Simulation summary

Formula & Space group & Case & Method & Remark & Result \\
\hline
LuY2Co9 & R-3m & - & r²SCAN & - & formation energy from the elements -0.14 eV/atom \\
VNiP & P-62m & arsenic-on-phosphorus substitution (3-fold site), 1 out of 9 & GGA-PBEsol & - & near-Fermi-level density of states (DOS, window half-width ≈ 0.4 eV) 0.938 states/eV per atom \\
Fr3HCl2 & P-3m1 & barium-on-francium substitution (next to 3 Cl and 3 H), 1 out of 12 & HSE06 & doubtful: it includes the strain energy of another functional's geometry & substitution energy E_sub 0.01 eV \\
Li6Be3Si2Ge & Imm2 & - & GGA-PBEsol & - & calculated Eg 0.23 eV \\
Ba5Ca & P-62m & - & PET-OMAD-S (machine-learned potential) & - & c44 4.98 GPa; Poisson's ratio (Voigt–Reuss–Hill average) 0.255; longitudinal wave velocity of the polycrystalline aggregate 1.972 km s⁻¹; polycrystalline transverse sound velocity 1.130 km s⁻¹; elastic Debye temperature θD 98.35 K \\
K3VO4 & I-42m & (100) surface, 13.9 Å film & BLYP & - & valence band maximum below the vacuum level 4.16 eV \\
VCr2Mn3(110) surface & P4/mmm & slab thickness = 9.9 Å & GGA-PBEsol & - & specific surface energy 3.24 J/m2 \\
Au6Cu5In & P2/m & - & GGA-PBEsol & - & lowest optical phonon frequency at Γ (imaginary shown as negative) 34.93 1/cm \\
Sr3SSe2 & P-3m1 & (11-20) surface, 10.8 Å film & WC & - & valence band maximum below the vacuum level 4.04 eV \\
CrRh2Sb & I4/mmm & manganese-on-chromium substitution, 1 out of 8 & MACE-MPA-0 (machine-learned potential) & - & substitution energy E_sub -0.48 eV \\
ScVB4 & - & (11-20) film, about 8 Å thick, with Ti for the outermost Sc & r²SCAN & - & near-Fermi-level density of states (DOS, window half-width ≈ 0.2 eV) 0.471 states/eV per atom \\
BaPd2Ga & R-3m & - & LDA & doubtful: it includes the strain energy of another functional's geometry & formation energy from the elements -0.65 eV/atom \\
BaCa2Mg(110) surface & P4/mmm & slab thickness = 11.1 Å & HSE06 & - & calculated Eg 0.00 eV \\
Ta3Nb5P8 & Amm2 & neutral tantalum vacancy defect (site 1 of 2), 32-atom host supercell, chemical potentials taken from the elemental phases & HSE06 & - & E_form 4.97 eV \\
WC-type MoC & - & magnesium-on-molybdenum substitution, 1 out of 18 & SCAN+rVV10 & - & near-Fermi-level density of states (DOS, window half-width ≈ 0.4 eV) 0.303 states/eV per atom \\
In3PAsSb & Pmm2 & neutral Sb-on-As antisite (site 1 of 2), 24-atom cell & r²SCAN & - & average nearest-neighbor outward relaxation at the defect site 0.124 Å; largest displacement magnitude among host-lattice atoms 0.144 Å \\
Cu2Ru3O8 & C2/m & - & r2SCAN+rVV10 & - & net magnetic moment μ 0.15 μB/atom \\
NiPt5Al2 & I4/mmm & - & r²SCAN & - & formation energy from the elements -0.70 eV/atom \\
Zr2Ir3PtSi4 & C222 & - & GGA-PBEsol & - & near-Fermi-level density of states (DOS, window half-width ≈ 0.4 eV) 0.385 states/eV per atom \\
Ge2HfTiO6 & R3m & - & MACE-MPA-0 (machine-learned potential) & - & formation energy from the elements -2.50 eV/atom \\
MgTa3B8 & P6/mmm & Ca substituting for Mg, 1 in 4 & HSE06 & - & substitution energy E_sub -0.41 eV \\
CaTaPd6 & P4/mmm & neutral Ta vacancy, 32-atom cell, from the pure elements & HSE06 & doubtful: it includes the strain energy of another functional's geometry & E_form 3.92 eV \\
K2MgCoH6 & P-3m1 & (11-20) surface, 11.5 Å film & r²SCAN & - & calculated Eg 0.00 eV \\
Y4Ga2O(100) surface & I4/mmm & slab thickness = 9.0 Å & r²SCAN & - & ⟨dNN⟩ 2.594 Å; minimum interatomic distance 2.262 Å \\